* cubic BN (F-43m) with Mg on 3.12% of the B sites (2.7×10²¹ cm⁻³), periodic array of neutral dopants, at the undoped r2SCAN lattice, no spin-orbit coupling: HSE06 on r2SCAN geometries (remark: not checked against measurements; its carriers are neither clearly free nor bound) CBM energy of the doped crystal relative to the pristine CBM, after alignment at the host cores 0.022 eV, band-unfolding weight of the CBM state 97 %, Mg character at the bottom of the conduction band 2.3 %
* SiGe (F-43m) with Mn replacing 3.12% of the Ge atoms (7.3×10²⁰ cm⁻³), ordered alloy, neutral dopants in a periodic supercell, undoped r2SCAN lattice parameters, without SOC: TASK on r2SCAN geometries (remark: not checked against measurements; its carriers are neither clearly free nor bound) CBM energy of the doped crystal relative to the pristine CBM, after alignment at the host cores 0.035 eV, band-unfolding weight of the CBM state 86 %, Mn character at the bottom of the conduction band 12 %, CB edge exchange splitting (minority spin minus majority spin) -0.144 eV
* 2H-MoTe₂ (P63/mmc) with a substitutional N_Te density of 2.6×10²⁰ cm⁻³ (1% of the Te sublattice), layered crystal in bulk form, neutral dopant superlattice, r2SCAN+rVV10 cell parameters of the undoped host, SOC excluded: LAK on r2SCAN+rVV10 geometries (remark: not checked against measurements) CBM energy of the doped crystal relative to the pristine CBM, after alignment at the host cores 0.030 eV, band-unfolding weight of the CBM state 92 %, N character at the bottom of the conduction band 0.2 %, CB edge exchange splitting (minority spin minus majority spin) 0.017 eV
* 3C-SiC:Zn (F-43m, [Zn] = 3.0×10²¹ cm⁻³, 6.25% of Si sites), non-SOC calculation, ordered array of neutral impurities, host at its undoped r2SCAN lattice constants: DFT-r2SCAN (remark: not checked against measurements; its carriers are neither clearly free nor bound) CBM energy of the doped crystal relative to the pristine CBM, after alignment at the host cores 0.310 eV, band-unfolding weight of the CBM state 92 %, Zn character at the bottom of the conduction band 5.0 %, CB edge exchange splitting (minority spin minus majority spin) 0.036 eV
* 3C-SiC (F-43m) with Tl on 6.25% of the Si sites (3.0×10²¹ cm⁻³), periodic array of neutral dopants, at the undoped r2SCAN lattice, no spin-orbit coupling: LAK on r2SCAN geometries (remark: not checked against measurements; its carriers are neither clearly free nor bound) CBM energy of the doped crystal relative to the pristine CBM, after alignment at the host cores 0.282 eV, band-unfolding weight of the CBM state 89 %, Tl character at the bottom of the conduction band 6.0 %, CB edge exchange splitting (minority spin minus majority spin) 0.001 eV